Calculated properties

Task: estimate the HSE06 hybrid DFT result for P21/c monoclinic HfO$_{2}$ with 3.12% Al and 3.12% Sc cation-site substitution and 1.56% compensating O-site vacancies (fully relaxed, single Hf$_{30}$AlScO$_{63}$ SQS) (remark: not checked against measurements).
Answer: shortest edge of the pseudocubic cell 5.127 Å, middle edge of the pseudocubic cell 5.162 Å and longest edge of the pseudocubic cell 5.281 Å

Q: What does DFT (PBEsol) give for Ba-Ta co-doped Pbcn HfO$_{2}$ (3.12 cat.% Ba, 6.25 cat.% Ta) (fully relaxed, single Hf$_{29}$Ta$_{2}$BaO$_{64}$ SQS) (remark: not checked against measurements)?
A: The shortest edge of the pseudocubic cell is 4.920 Å, the middle edge of the pseudocubic cell is 5.203 Å and the longest edge of the pseudocubic cell is 5.707 Å.

Q: What does r2SCAN+rVV10 give for Pca2₁ ZrO$_{2}$ with 6.25% Ga on cation sites, compensated by vacancies on 1.56% of O sites (in-plane lattice fixed to the polar phase's (001) plane at -1% biaxial strain, most stable orientation of this phase, one Zr$_{30}$Ga$_{2}$O$_{63}$ special quasirandom structure) (remark: not checked against measurements)?
A: The shortest edge of the pseudocubic cell is 5.000 Å, the middle edge of the pseudocubic cell is 5.109 Å and the longest edge of the pseudocubic cell is 5.208 Å.

Q: What does r2SCAN meta-GGA give for Ca-W co-doped Pbcn HfO$_{2}$ (3.12 cat.% Ca, 3.12 cat.% W) (fully relaxed, single Hf$_{30}$CaWO$_{64}$ SQS) (remark: not checked against measurements)?
A: The shortest edge of the pseudocubic cell is 4.906 Å, the middle edge of the pseudocubic cell is 5.229 Å and the longest edge of the pseudocubic cell is 5.750 Å.